Calculated properties

When a Cd dopant on a Si site in α-quartz silica (charge +1, spin 3/2, about C1 symmetry, nucleus: Si with 4 O at 1.59 to 1.67 Å, 4.01 Å from the atom with the most spin) is calculated with hybrid DFT (HSE06) (remark: a lower, rearranged state exists; the isotropic part lacks core polarization), the principal ²⁹Si hyperfine value (smallest in size) is 11.7 MHz, the principal ²⁹Si hyperfine value (middle in size) is 12.6 MHz and the principal ²⁹Si hyperfine value (largest in size) is 13.0 MHz.
We ran hybrid DFT (HSE06) on a Cl dopant on a C site paired with a vanadium dopant on a Si site in 4H-silicon carbide (4H polytype, charge +2, spin 1, on the quasi-cubic site of C and the quasi-cubic site of Si, about C3v symmetry, nucleus: Si with 4 C at 1.85 to 1.93 Å, 2.68 Å from the atom with the most spin, mean of 3 alike) (remark: the isotropic part lacks core polarization) and found that its principal ²⁹Si hyperfine value (smallest in size) is -15.5 MHz, its principal ²⁹Si hyperfine value (middle in size) is -16.2 MHz and its principal ²⁹Si hyperfine value (largest in size) is -18.2 MHz.
We ran hybrid DFT (HSE06) on interstitial Ir in beta-silicon nitride (charge 0, spin 1/2, about C1 symmetry, nucleus: Si with 4 N at 1.72 to 1.74 Å, 3.54 Å from the atom with the most spin) (remark: the isotropic part lacks core polarization) and found that its principal ²⁹Si hyperfine value (smallest in size) is 0.25 MHz, its principal ²⁹Si hyperfine value (middle in size) is 2.96 MHz and its principal ²⁹Si hyperfine value (largest in size) is 3.69 MHz.
We ran hybrid DFT (HSE06) on a substitutional Sn dopant paired with interstitial Cu in diamond cubic silicon (Fd-3m) (charge 0, spin 1/2, about C2v symmetry, nucleus: Si with 4 Si at 2.35 to 2.36 Å, 4.8 Å from the atom with the most spin, mean of 2 alike) (remark: probably depends on the cell's size; the isotropic part lacks core polarization) and found that its principal ²⁹Si hyperfine value (smallest in size) is -74.3 MHz, its principal ²⁹Si hyperfine value (middle in size) is -74.3 MHz and its principal ²⁹Si hyperfine value (largest in size) is -81.4 MHz.
When an Y dopant on a Hf site paired with an Y dopant on a Hf site in zircon-type hafnium silicate (charge 0, spin 1, about C2h symmetry, nucleus: Si with 4 O at 1.59 to 1.68 Å, 1.68 Å from the atom with the most spin, mean of 2 alike) is calculated with hybrid DFT (HSE06) (remark: the isotropic part lacks core polarization), the principal ²⁹Si hyperfine value (smallest in size) is 13.3 MHz, the principal ²⁹Si hyperfine value (middle in size) is 14.6 MHz and the principal ²⁹Si hyperfine value (largest in size) is 15.6 MHz.
When a Si dopant on a Ga site paired with a Ga vacancy in zinc blende gallium arsenide (charge -1, spin 1/2, about C1 symmetry, nucleus: Si with 4 As at 2.35 to 2.41 Å, part of the defect, 4.67 Å from the atom with the most spin) is calculated with hybrid DFT (HSE06) (remark: the isotropic part lacks core polarization), the principal ²⁹Si hyperfine value (smallest in size) is 2.54 MHz, the principal ²⁹Si hyperfine value (middle in size) is 2.83 MHz and the principal ²⁹Si hyperfine value (largest in size) is 3.15 MHz.
We ran hybrid DFT (HSE06) on a Sc dopant on a Si site in Si2N2O (disilicon dinitride oxide) (Cmc2_1) (charge +1, spin 1, about C1 symmetry, nucleus: Si with 1 O at 1.61 Å and 3 N at 1.71 to 1.76 Å, 1.76 Å from the atom with the most spin) (remark: the isotropic part lacks core polarization) and found that its principal ²⁹Si hyperfine value (smallest in size) is 11.9 MHz, its principal ²⁹Si hyperfine value (middle in size) is 12.4 MHz and its principal ²⁹Si hyperfine value (largest in size) is 12.6 MHz.
We ran hybrid DFT (HSE06) on Si on Hf's site next to Si on Hf's site in HfZrO4 (Pc) (polar orthorhombic phase, Hf and Zr in alternate (001) planes, charge -1, spin 1/2, about C1 symmetry, nucleus: Si with 4 O at 1.66 to 1.70 Å, part of the defect, 3.55 Å from the atom with the most spin) (remark: this charge is never the stable one; the isotropic part lacks core polarization) and found that its principal ²⁹Si hyperfine value (smallest in size) is -0.16 MHz, its principal ²⁹Si hyperfine value (middle in size) is 0.48 MHz and its principal ²⁹Si hyperfine value (largest in size) is 0.95 MHz.
When a Si dopant on a B site paired with a Si dopant on a B site in h-boron nitride (P6_3/mmc) (at the measured lattice, charge +1, spin 1/2, about C1 symmetry, nucleus: Si with 4 N at 1.65 to 1.93 Å, part of the defect, 2.81 Å from the atom with the most spin) is calculated with hybrid DFT (HSE06) (remark: the isotropic part lacks core polarization), the principal ²⁹Si hyperfine value (smallest in size) is 1.23 MHz, the principal ²⁹Si hyperfine value (middle in size) is 3.09 MHz and the principal ²⁹Si hyperfine value (largest in size) is 3.84 MHz.
We ran hybrid DFT (HSE06) on a Nb dopant on a Hf site paired with a Si dopant on a Hf site in m-hafnium oxide (charge -2, spin 1/2, about C1 symmetry, nucleus: Si with 3 O at 1.65 to 1.70 Å, part of the defect, 3.71 Å from the atom with the most spin) (remark: may be spin-contaminated; the isotropic part lacks core polarization) and found that its principal ²⁹Si hyperfine value (smallest in size) is 1613 MHz, its principal ²⁹Si hyperfine value (middle in size) is 1615 MHz and its principal ²⁹Si hyperfine value (largest in size) is 1795 MHz.
When a F dopant on an O site paired with an O vacancy in zircon (ZrSiO4) (charge -2, spin 1/2, about Cs symmetry, nucleus: Si with 4 O at 1.63 to 1.67 Å, 2.8 Å from the atom with the most spin) is calculated with hybrid DFT (HSE06) (remark: the isotropic part lacks core polarization), the principal ²⁹Si hyperfine value (smallest in size) is 3.01 MHz, the principal ²⁹Si hyperfine value (middle in size) is 3.69 MHz and the principal ²⁹Si hyperfine value (largest in size) is 5.14 MHz.
We ran hybrid DFT (HSE06) on a Co dopant on a Si site in zinc blende Si0.5Ge0.5 (an ordered alloy, charge 0, spin 1/2, about C3v symmetry, nucleus: Si with 4 Ge at 2.40 to 2.41 Å, 3.89 Å from the atom with the most spin, mean of 6 alike) (remark: may be spin-contaminated; the isotropic part lacks core polarization) and found that its principal ²⁹Si hyperfine value (smallest in size) is 3.41 MHz, its principal ²⁹Si hyperfine value (middle in size) is -5.83 MHz and its principal ²⁹Si hyperfine value (largest in size) is -7.10 MHz.